Compound	Space group	Functional	E_g (HSE06+SOC) [eV]	E_inv (HSE06, negative for inverted bands) [eV]
Pd3SeS2	P42/mmc, no. 131	HSE06 with spin-orbit coupling	0.58	0.83